Calculated properties

CN/Ni(111) adsorption system | RPBE//rev-vdW-DF2 (remark: the same calculation in rev-vdW-DF2 missed its lab check) | formation energy (gas-phase references: CH4, NH3, H2) 2.84 eV
SiF2CH3* on Si-terminated TiSi2(021) (C49 phase, cell with a < c < b) | optB88-vdW//rev-vdW-DF2 (remark: the same calculation in rev-vdW-DF2 missed its lab check) | formation energy ΔE_f with respect to gaseous CH4, SiH4, HF and H2 -3.22 eV
one F atom replacing one O atom in amorphous In-Ga-Zn oxide (In:Ga:Zn atomic ratio 1:1:4), mean over sites, Fermi level at the conduction band minimum, against ½F2 and ½O2 | HSE06 (relaxed in HSE06) (remark: a learned potential made the glass; not checked against measurements) | defect formation energy E^f[X^q] for q = +1 -0.75 eV
Mo(C2H4)Br3 adsorbed on Mo(110) | RPBE//rev-vdW-DF2 (remark: the same calculation in rev-vdW-DF2 missed its lab check; some starts fell apart, so it may be short-lived) | formation energy relative to Mo(s), HBr(g), CH4(g) and H2(g) -2.02 eV
molecule of N2 occupying an interstice in an amorphous oxide of In and Ga in the atomic ratio 1:2, mean over sites beside voids, Fermi level at the conduction band minimum, against N2 gas | HISS (remark: a learned potential made the glass; not checked against measurements; without dispersion) | defect formation energy E^f[X^q] for q = 0 1.76 eV
near-interface oxygen vacancy in a-ZrO2/a-Al2O3, 4.1 Å into the amorphous ZrO2 from interface 2, at a site bonded to 3 Zr, Fermi level at the VBM of amorphous ZrO2, against O2 molecules | DFT-HSE06 (remark: one site in one model; not converged with the cell's size; not checked against measurements) | E^f (q = +1) 1.39 eV | E^f (q = 0) 5.68 eV
CHCHCHCCHCO/Ir(111) adsorption system | rev-vdW-DF2 (remark: this method missed its lab check) | formation energy (gas-phase references: CH4, H2O, H2) 5.59 eV
N on O's site in amorphous Ga-Zn oxide (Ga:Zn = 1:5), at an O site originally bonded to Zn at 1.89 Å, Zn at 1.94 Å, Zn at 1.96 Å, Zn at 2.19 Å, Fermi level at the conduction band minimum, against ½N2 and ½O2 | DFT-r2SCAN (remark: a learned potential made the glass; not checked against measurements, and a related check on crystals missed; a single hole may be bound too weakly; one site in one model) | defect formation energy E^f[X^q] for q = 0 4.24 eV
cyclo[CH2CHCHCHCHCH] adsorbed on Ru(0001) | rev-vdW-DF2 (remark: this method missed its lab check) | formation energy w.r.t. CH4(g) + H2(g) 3.92 eV
cyclo[CH(SiH)CHCHCHCH] adsorbed on Ru/Si-terminated CsCl-type RuSi(110) | r2SCAN+rVV10//rev-vdW-DF2 (remark: the same calculation in rev-vdW-DF2 missed its lab check) | formation energy (gas-phase references: SiH4, CH4, H2) 4.79 eV
one Cl atom replacing one O atom in amorphous In-Ga-Zn oxide (In:Ga:Zn atomic ratio 2:1:1), at an O site originally bonded to Zn at 1.94 Å, In at 2.12 Å, In at 2.14 Å, In at 2.19 Å, Fermi level at the conduction band minimum, against ½Cl2 and ½O2 | HSE06 (relaxed in HSE06) (remark: a learned potential made the glass; not checked against measurements; one site in one model; includes a lasting rearrangement of the glass) | defect formation energy E^f[X^q] for q = -1 2.93 eV
Mo(HCl)(NH)Cl4* on the Mo/N-terminated β-Mo2N(001) surface | optB88-vdW//rev-vdW-DF2 (remark: the same calculation in rev-vdW-DF2 missed its lab check) | formation energy relative to Mo(s), HCl(g), NH3(g) and H2(g) -6.02 eV
Ta(HBr)NBr4 on N-terminated ε-TaN(10-11) | RPBE//rev-vdW-DF2 (remark: the same calculation in rev-vdW-DF2 missed its lab check) | formation energy relative to Ta(s), HBr(g), NH3(g) and H2(g) -5.26 eV
interstitial O in amorphous In-Ga-Zn oxide (In:Ga:Zn = 1:4:1), at a site where it rests at charge 0 as a peroxide ion, with O bonded to Ga at 1.85 Å, and O bonded to Ga at 1.87 Å, Ga at 2.26 Å, Fermi level at the conduction band minimum, against ½O2 | DFT-HSE06 (remark: a learned potential made the glass; not checked against measurements, and a related check on crystals missed; one site in one model; includes a lasting rearrangement of the glass) | defect formation energy E^f[X^q] for q = -2 -1.84 eV
surface-bound Mo[N(CH3)2]2 on Mo3Si(110) with silicon termination | RPBE//rev-vdW-DF2 (remark: the same calculation in rev-vdW-DF2 missed its lab check) | formation energy relative to Mo(s), CH4(g), NH3(g) and H2(g) 4.60 eV
cyclo[CCCHCHCHCHCHCH] adsorbate on the Si-terminated IrSi(011) facet (axes b < a < c) | RPBE//rev-vdW-DF2 (remark: the same calculation in rev-vdW-DF2 missed its lab check) | formation energy w.r.t. CH4(g) + H2(g) 12.30 eV
substitutional N at the O site in amorphous In2O3, at an O site originally bonded to In at 2.09 Å, In at 2.10 Å, In at 2.17 Å, Fermi level at the conduction band minimum, against ½N2 and ½O2 | DFT-r2SCAN (remark: a learned potential made the glass; not checked against measurements, and a related check on crystals missed; one site in one model) | defect formation energy E^f[X^q] for q = +1 5.36 eV
CH3C(C)N adsorbed on Al/Ni-terminated NiAl(110) | RPBE//rev-vdW-DF2 (remark: the same calculation in rev-vdW-DF2 missed its lab check) | formation energy (gas-phase references: CH4, NH3, H2) 5.30 eV
interstitial H near the Si4O5N2/Si(001) interface, 0.1 Å into the Si from interface 1, bonded to 1 N at charge +1, bonded to 1 Si at charge -1, Fermi level at the VBM of Si, against H2 molecules | HISS (remark: one site in one model; not checked against measurements) | E^f (q = +1) -0.42 eV | E^f (q = 0) 1.12 eV | E^f (q = -1) 2.26 eV
Al(331) surface vacancy (fcc), ideal cut | DFT-PBEsol (remark: not checked against measurements) | formation energy E_f, bulk reference 0.17 eV
interstitial H2O (molecular or as 2 OH) in a-In-Ga-Zn-O with In:Ga:Zn = 5:1:6, at a site beside a void where it rests at charge 0 as two hydroxyls, with O bonded to Zn at 1.99 Å, In at 2.30 Å, In at 2.47 Å, and O bonded to Zn at 2.01 Å, Zn at 2.03 Å, In at 2.16 Å, Fermi level at the conduction band minimum, against water vapour | HISS (remark: a learned potential made the glass; not checked against measurements, and a related check on crystals missed; without dispersion; one site in one model) | defect formation energy E^f[X^q] for q = 0 -1.60 eV
atomic H adsorbed on Rh(111) precovered with 6.0 O per nm², 1.01 nm² cell | rev-vdW-DF2 (remark: this method missed its lab check on clean surfaces) | formation energy relative to H2(g) -0.31 eV | change in adsorbate binding energy from the clean surface (positive = weakened, negative = strengthened) 0.21 eV
adsorbed NiF on Ni–Si-terminated NiSi(010) (lattice constants ordered b < a < c) | RPBE//rev-vdW-DF2 (remark: the same calculation in rev-vdW-DF2 missed its lab check) | E_form (ref. Ni(s), HF(g), H2(g)) -0.50 eV
Al(CH3)2Cp adsorbed on Al/Sc-terminated Al3Sc(111) | rev-vdW-DF2 (remark: this method missed its lab check) | formation energy (against Al(CH3)2Cp(g)) -1.38 eV | E_form (ref. Al(s), CH4(g), H2(g)) 5.67 eV
chlorine substituting for oxygen in amorphous indium zinc oxide with In:Zn = 2:1, mean over sites, Fermi level at the conduction band minimum, against ½Cl2 and ½O2 | DD-PBE0 (remark: a learned potential made the glass; not checked against measurements; the sites that gave a value needn't be typical; some sites trap no further electrons; some of its traps are shallow in r2SCAN, and may ionise in a larger cell) | defect formation energy E^f[X^q] for q = -1 2.73 eV
adsorbed CH3CH2C on Si-terminated NiSi2(111) | optB88-vdW//rev-vdW-DF2 (remark: the same calculation in rev-vdW-DF2 missed its lab check) | formation energy w.r.t. CH4(g) + H2(g) 2.98 eV
interstitial O2 in a-InGaZnO4, at a site beside a void where it rests at charge 0 as a triplet O2 molecule, with O bonded to In at 2.63 Å, and O bonded to no metal, Fermi level at the conduction band minimum, against O2 gas | HSE06 (relaxed in HSE06) (remark: a learned potential made the glass; not checked against measurements, and a related check on crystals missed; without dispersion; one site in one model) | defect formation energy E^f[X^q] for q = 0 0.56 eV | defect formation energy E^f[X^q] for q = -1 0.35 eV | defect formation energy E^f[X^q] for q = -2 -0.15 eV
interstitial H near the interface of SiO2 on the polar faces of 4H-SiC, 1.1 Å into the amorphous SiO2 from interface 2, the C face, (000-1), of 4H-SiC against SiO2, bonded to 1 O at charge +1, bonded to 1 O at charge -1, Fermi level at the VBM of 4H-SiC, against H2 molecules | HISS (remark: one site in one model; its depth differs with its charge; not checked against measurements) | E^f (q = +1) -1.52 eV
a-Ga-Zn-O (Ga:Zn = 5:1) containing an H_i defect, mean over sites, Fermi level at the conduction band minimum, against ½H2 | HISS (remark: a learned potential made the glass; not checked against measurements) | defect formation energy E^f[X^q] for q = +1 0.38 eV | formation energy in charge state -1 (hydride configurations only for charge -1) 0.21 eV
C2 adsorbed on Co/Si-terminated CoSi(100) | optB88-vdW//rev-vdW-DF2 (remark: the same calculation in rev-vdW-DF2 missed its lab check) | formation energy w.r.t. CH4(g) + H2(g) 4.00 eV
molecule of O2 occupying an interstice in an amorphous oxide of Ga and Zn in the atomic ratio 1:1, at a site beside a void where it rests at charge 0 as a triplet O2 molecule, with O bonded to no metal, and O bonded to no metal, Fermi level at the conduction band minimum, against O2 gas | DFT-r2SCAN (remark: a learned potential made the glass; not checked against measurements, and a related check on crystals missed; without dispersion; one site in one model) | defect formation energy E^f[X^q] for q = 0 0.67 eV | defect formation energy E^f[X^q] for q = -1 0.28 eV
a-In-Ga-Zn-O (In:Ga:Zn = 1:3:2) containing an F_i defect, at a site where it rests at charge -1 as a fluoride ion, with F bonded to Zn at 1.96 Å, Ga at 1.98 Å, Fermi level at the conduction band minimum, against ½F2 | DD-PBE0 (remark: a learned potential made the glass; not checked against measurements; one site in one model) | defect formation energy E^f[X^q] for q = -1 -3.98 eV